DFT results

Calculations on MgZn2S3 [P-4m2] with HISS+SOC yield a calculated band gap of 4.13 eV.

With DD-RSH-CAM, we obtain for HfZrTiS6 [Cm] (under uniaxial strain of -2.4% in the [010] direction) a calculated band gap of 1.25 eV.

Calculations on Sr2CdSi [Amm2] (on the lattice of Sr2InSi) with GGA-PBEsol yield a calculated band gap of 0.00 eV.

With SCAN, we obtain for CsCaSbBr6 [P312] a calculated band gap of 3.34 eV.